Simulation summary

Compound & Space group & Method & Remark & Net moment [μB per atom] \\
\hline
InCr3Re2Se8 & R-3m & DFT-r2SCAN & - & 0.00 \\
corundum-type Mg4Ta2O9 & P-3c1 & r2SCAN+rVV10 & - & 0.00 \\
Ca$_2$Cu$_3$ & Cmcm, #63 & DFT-r2SCAN & - & 0.00 \\
Sb$_4$Se$_3$ & Pnma, #62 & HSE06+D3 & - & 0.00 \\
Co$_{13}$Pt$_3$ & P$\bar{6}$m2, #187 & r2SCAN+rVV10 & - & 1.60 \\
PbCl2-type ThS$_2$ & Pnma, #62 & optB86b-vdW & - & 0.00 \\
YZnSi & P6$_3$/mmc, #194 & DFT-r2SCAN & - & 0.00 \\
NdFeGe$_2$ & P2$_1$/m, #11 & DFT-r2SCAN & 4f moments left out & 0.00 \\
LiRuF$_6$ & R$\bar{3}$, #148 & DFT-r2SCAN & - & 0.00 \\
HgTi2O5 & Cmcm & DFT-HSE06 & - & 0.00 \\
Th$_2$OsBr$_2$ & R$\bar{3}$m, #166 & rev-vdW-DF2 & - & 0.00 \\
Sr$_2$Zn$_3$Ge & Pmm2, #25 & DFT-r2SCAN & - & 0.00 \\
GaCrO3 & C2/m & DFT-r2SCAN & - & 0.00 \\
TlCr(SO$_4$)$_2$ & C2/m, #12 & r2SCAN+U & the magnetic order is undecided & 0.25 \\
YNiAl3 & Pnma & DFT-r2SCAN & - & 0.00 \\
Mn$_2$InW$_3$Se$_8$ & Cm, #8 & DFT-r2SCAN & the magnetic order is undecided & 0.07 \\